We ran EV93 on the orthorhombic Fe3Cr5 (010) surface (space group Cmmm) (5.9 Å thick film) (remark: doubtful) and found that its WF is 4.25 eV.
We ran DFT-PBEsol on a (100) surface slab of Sc2Se (thickness of about 7 Å, with substitution of the outermost Sc by Lu) and found that its WF is 3.41 eV.
We ran HSEsol on the monoclinic Au3Pd2La2 (001) surface (space group C2/m) (20.1 Å thick film) and found that its WF is 4.37 eV.
When the orthorhombic Ir2Mo (100) surface (space group Pnma) (9.5 Å thick film) is calculated with HSEsol, the WF is 4.97 eV.
We ran DFT-PBEsol on the monoclinic Ag3Au2 (001) surface (space group C2/m) (4.5 Å thick film) and found that its WF is 4.52 eV.
We ran vdW-DF3-opt2 on the tetragonal In2Ti4Hf2C (101) surface (space group I4/mmm) (14.7 Å thick film) and found that its WF is 4.49 eV.
We ran DFT (r2SCAN) on the tetragonal Ga2AuIrLa (100) surface (space group P4/nmm) (8.6 Å thick film) and found that its WF is 3.66 eV.
We ran DFT-PBEsol on the orthorhombic W2Si (010) surface (space group Fddd) (8.4 Å thick film) and found that its WF is 4.42 eV.
We ran DFT (LDA) on the (100) surface of Ag3Al (space group C2/m) (8.0 Å film) and found that its WF is 4.62 eV.
We ran vdW-DF3-opt2 on the orthorhombic Mo6W5Ta (001) surface (space group Immm) (20.1 Å thick film) and found that its WF is 4.87 eV.
When the (100) surface of BaCaSi (space group Pnma) (8.4 Å film) is calculated with HISS+SOC, the WF is 3.68 eV.
When a (11-20) surface slab of ZnMn2C (around 8 Å in thickness, indices relative to the ordered structure's axes, outermost Mn exchanged for Cu) is calculated with hybrid DFT (HSE06) (remark: doubtful), the WF is 4.45 eV.
When a (100) film of La2IrGe (about 11 Å thick (on the ordered crystal's own axes)) is calculated with DFT (r2SCAN), the WF is 3.30 eV.
We ran DFT-PBEsol on the tetragonal Zn5TiHf4 (110) surface (space group P4/mmm) (9.1 Å thick film) and found that its WF is 4.28 eV.
We ran DFT-PBEsol on a (100) surface slab of lanthanum cobalt phosphide oxide (LaCoPO) (thickness of about 10 Å, with substitution of the outermost La by Nd) and found that its WF is 3.94 eV.
We ran rVV10 on an isolated sheet of monoclinic MoZrTi2Se8 (space group C2/m) (2-layer stack) and found that its WF is 5.44 eV.
We ran DFT (r2SCAN) on the rhombohedral VMgN2 (10-10) surface (space group R-3m) (5.8 Å thick film) and found that its WF is 4.05 eV.
When the rhombohedral Mo4Ta3 (0001) surface (space group R-3m) (13.0 Å thick film) is calculated with DFT (r2SCAN), the WF is 3.91 eV.
When the (001) surface of NbNi2 (space group I4/mmm) (3.9 Å film) is calculated with DFT-PBEsol, the WF is 5.02 eV.
When the tetragonal Pt2Hf (100) surface (space group I4/mmm) (8.6 Å thick film) is calculated with hybrid DFT (HSE06), the WF is 4.07 eV.
When the monoclinic Ga9Ag2Mg3 (010) surface (space group C2/m) (9.6 Å thick film) is calculated with HSE12, the WF is 4.34 eV.
When a (100) surface slab of Hf4Se (around 8 Å in thickness) is calculated with DFT-PBEsol, the WF is 3.33 eV.
When the (110) surface of Y2CuGa (space group Fm-3m) (4.9 Å film) is calculated with DFT (LDA) (remark: doubtful), the WF is 3.65 eV.
When the double perovskite CrCa2SbO6 (010) surface (8.3 Å thick film) is calculated with WC, the WF is 4.34 eV.